Simulation summary

the reaction Ti(N(CH3)2)(Cp)* → Ti(Cp)* + N(CH3)2* on N/Ti-terminated TiN(100) was studied in RPBE//rev-vdW-DF2 (remark: this method puts whole depositions too far uphill), where its energy of reaction with all species adsorbed separately equals 0.91 eV.